Formula & Symmetry & Case & Theory & Remark & Result \\
\hline
Bi3AgNi4Ca2 & P-4m2 & - & HSE & - & density of states N(E) averaged over approximately E_F ± 0.2 eV 0.411 states/eV per atom \\
Ni4La2GeSb3 & P-4m2 & - & r²SCAN & - & formation enthalpy -0.7 eV per atom \\
Ge3C4 & C2/m & - & GGA-PBEsol & - & average volume per atom 11 Å3/atom \\
Fe5Ti & F-43m & - & HSE & doubtful & magnetic moment 2.0 μB per atom \\
Si2HCl5 & P2_1/c & at a pressure of 1.5 GPa & r2SCAN+D3(BJ)-ATM & - & computed band gap 5.1 eV \\
C4Si & R3m & - & HSE & - & computed minimum direct band gap 4.365 eV \\
B6As5Sb & Pm & ε_biax = -1% in the (100) plane & r²SCAN & - & average volume per atom 14 Å3/atom \\
ordered Rb0.5Na0.5BaP & P-4m2 & - & AM05 & - & elastic stiffness constant C13 13.33 GPa; elastic stiffness constant C33 49.76 GPa; elastic stiffness constant C44 6.16 GPa; Poisson's ratio (Voigt–Reuss–Hill average) 0.324; longitudinal wave speed c_L in a polycrystal 3.359 km/s; shear sound speed (polycrystalline) 1.713 km/s \\